Computed values

C2 Nb2 V1 (#166) | BEEF-vdW | volume: 12.1 Å³ per atom
Al3 In1 Sc6 Zn2 (#107) | GGA-PBEsol | volume: 19.0 Å³ per atom
Co3Ga2Al (P4/mmm) | PET-OMat-S (machine-learned potential) | lowest q = 0 optical phonon frequency ν<sub>opt</sub> (minus sign if imaginary): 127.4 cm^-1
Mo3 V4 (#166) | GGA-PBEsol | lowest q = 0 optical phonon frequency ν<sub>opt</sub> (minus sign if imaginary): 171.4 cm^-1 | phonon-induced electrical resistivity parallel to the basal plane at room temperature: 10.88 uOhm cm | phonon-limited resistivity along the c axis at room temperature: 10.62 uOhm cm | λ<sub>e</sub>-ph: 0.394 | electronic mean free path ℓ at room temperature: 7.311 nm
Hg1 S1 Se4 Zn4 (#160) | HSE06 hybrid DFT | calculated band gap: 1.19 eV
Au2 In1 Pd1 Sb1 (#156) | GGA-PBEsol (remark: without LO-TO splitting) | top zone-centre optical mode: 152 cm^-1
BaSiO3 (Pm-3m), on the lattice of SrSiO3 | MACE-MPA-0 (machine-learned potential) | lowest q = 0 optical phonon frequency ν<sub>opt</sub> (minus sign if imaginary): 291.4 cm^-1
In1 Si1 Te3 (#162), -0.8% uniaxial strain along [1-100] | r²SCAN+D3(BJ) | lowest q = 0 optical phonon frequency ν<sub>opt</sub> (minus sign if imaginary): 38.34 cm^-1
C2 Ge3 Si4 Zr1 (#44) | MACE-MPA-0 (machine-learned potential) (remark: without LO-TO splitting) | top zone-centre optical mode: 543 cm^-1
Ag2 Mg1 Se4 Sn1 (#82) | GGA-PBEsol | volume: 26.7 Å³ per atom
PbN3Cl (P21/m), +0.8% uniaxial strain along [001] | r2SCAN meta-GGA (remark: without LO-TO splitting) | top zone-centre optical mode: 2098 cm^-1
Cd1 Hg1 Se1 Te1 (#8), on the lattice of MgHgTeSe | mBJ | calculated band gap: 0.82 eV